crystal; symmetry; case; theory; remark; result; lab value
high-temperature clinoenstatite (MgSiO3); C2/c; -; DFT-PBEsol; -; low-frequency dielectric constant 6.8; MgSiO3 (phase not stated): static permittivity 6 (ceramic, at 1 MHz)
WTiO4; Pmn21; (100) surface, 4.3 Å film; DFT-PBEsol; -; specific surface energy 1.61 J/m^2; -
KO4Br; I41/a; -; DFT-PBEsol; -; directional harmonic mean hole mass ⟨1/mh*⟩⁻¹ 6.734 m₀; -
InSe; R3m; two-dimensional crystal, layer count 3; DFT (LDA); -; E_vac − E_VBM 5.59 eV; -
Ti2WSi6; C222; substitutional magnesium on the titanium site (MgTi), substitution level 1/8; DFT-PBEsol; -; average DOS within approximately ±0.4 eV of the Fermi level 0.317 states/eV per atom; -
MgCdSSe; P3m1; neutral vacancy on the cadmium sublattice (VCd), 36 atoms per supercell; HSE03; -; "computed largest Eg near the Fermi energy 1.895 eV; computed energy gap between occupied and unoccupied states 0.168 eV; maximum local spin moment 0.301 μ_B"; -
tetragonal TlInTe2; I4/mcm; -; DFT-PBEsol; -; ΔHf -0.32 eV/atom; -
MgSnSSe; Cm; -; DFT-PBE; -; V/N 23.1 Å³ per atom; -
MnCoF4; Cmm2; -; LAK; -; maximum local spin moment 4.617 μ_B; -
Mg3Ag2Te4; P-43m; -; HSE06@PBE; -; "computed largest Eg near the Fermi energy 1.755 eV; computed energy gap between occupied and unoccupied states 1.755 eV"; -
Re3Co; P63/mmc; (10-10) surface, 13.8 Å film; r2SCAN+rVV10; -; work function 4.85 eV; -
Hg2Zn3S4Se (11-20) surface; R3m; 7.9 Å thick film; DFT-PBEsol; -; specific surface energy 0.29 J/m^2; -
Ti4C3N; Pm-3m; substitutional zirconium on the titanium site (ZrTi) (next to 4 C and 2 N), substitution level 1/16; DFT-PBEsol; -; substitution energy E_sub 0.49 eV; -
matlockite-type BiOI; -; two-dimensional crystal, 1-layer slab; rev-vdW-DF2; -; E_vac − E_VBM 6.44 eV; -
CdI2-type MgBr2; -; two-dimensional crystal, layer count 4; PBE+D3(BJ); -; "average nearest-neighbor distance 2.671 Å; height difference Δz between the highest and lowest atoms 21.82 Å; mean layer spacing 6.264 Å"; -
B3 MgO (110) surface; -; 11.4 Å thick film; HSE06+D3(BJ); -; electron affinity χ 2.20 eV; MgO (Fm-3m): electron affinity 0.85 eV
Fe5CoNi2; Cmm2; (010) surface, 5.8 Å film; MACE-MPA-0 (machine-learned potential); -; specific surface energy 2.30 J/m^2; -
MgCdZnO3; P21/m; -; DFT-PBEsol; -; "computed largest Eg near the Fermi energy 0.996 eV; computed energy gap between occupied and unoccupied states 0.996 eV"; -
Pd6GeSi2; P31m; neutral vacancy on the palladium sublattice (VPd) (4-fold site), 27 atoms per supercell; LAK; -; average DOS within approximately ±0.4 eV of the Fermi level 0.231 states/eV per atom; -
Ge3Si (10-10) surface; P63mc; H-terminated 3.4 Å slab; DFT (LDA); -; E_vac − E_VBM 4.94 eV; -
Sc3AlN4; R-3m; neutral vacancy on the scandium sublattice (VSc) (site 1 of 2), 32 atoms per supercell; DFT (r2SCAN); doubtful: the moment doesn't fit the electron count, so bands are partly filled on this k-mesh; "computed largest Eg near the Fermi energy 0.945 eV; computed energy gap between occupied and unoccupied states 0.000 eV"; -
YLuTa2O8; P2; substitutional titanium on the tantalum site (TiTa) (site 2 of 2), substitution level 1/4; DFT-PBEsol; -; "unit-cell edge length a 5.041 Å; unit-cell edge length b 5.331 Å; c 5.245 Å; average distance from the impurity site to the 6 nearest atoms 2.020 Å; relative change in volume per atom -1.269 %"; -
CdZnTe2; R3m; neutral vacancy on the tellurium sublattice (VTe) (next to 1 Cd and 3 Zn), pure-element reservoirs, 28-atom supercell; r2SCAN+D3(BJ); doubtful: it includes the strain energy of another functional's geometry; formation enthalpy 3.14 eV; -
Si3CGe2; I-4m2; substitutional antimony on the germanium site (SbGe), 10% Sb substitution; DFT (LDA); doubtful; c 15.60 Å; -